At the DFT-r2SCAN level, Y3InPN3 (P4/mmm, no. 123) (remark: doubtful: the cell and its end members may not have kept one structure) shows a mixing enthalpy with respect to Pm-3m Y3InN4 and Pm-3m Y3InP4 of 269.9 meV per atom.